First-principles data

non-crystalline InGaZnO4, O atom (bonded to 3 In; 3.42 Å from the defect) at an O vacancy (charge +2; the missing O was bonded to 2 In and 1 Ga; nearest metals Ga at 2.1 Å, In at 2.5 Å, In at 2.5 Å, Ga at 2.6 Å and Ga at 3.3 Å)
functional: LAK on r²SCAN geometries
remark: such values missed their lab check; a learned potential made the glass
quadrupole coupling C_Q of ¹⁷O: 4.52 MHz